DFT results

| formula | case | theory | remark | ε(+1/0) − E_VBM, a-InGaZn4O7 [eV] |
|---|---|---|---|---|
| an O vacancy near the interface of amorphous HfO2 on amorphous InGaZn4O7 | 1.0 Å into the amorphous HfO2 from interface 1, at a site bonded to 2 Hf + 1 Zn | HISS | one site in one model; a metastable level in HSE06; a charge may be bound only by the small cell; the same calculation in HSE06 missed its lab check | 3.25 |
| O vacancy decorated with 2 H atoms near the amorphous Al2O3/amorphous InGaZn4O7 interface | 0.2 Å into the amorphous Al2O3 from interface 1 | r2SCAN | one site in one model; a metastable level in HSE06; the same calculation in HSE06 missed its lab check | 0.12 |